{"formula": "Pb2CdTeO6", "sg": "#148", "xc": "r²SCAN+rVV10", "magnetic moment [μB/atom]": 0.00}
{"formula": "Lu3Y2Pt2Sn", "sg": "I-42m", "xc": "r²SCAN", "largest atomic moment [μB]": 0.04, "magnetisation [T]": 0.02, "size of the spin polarisation at Fermi level [%]": 15}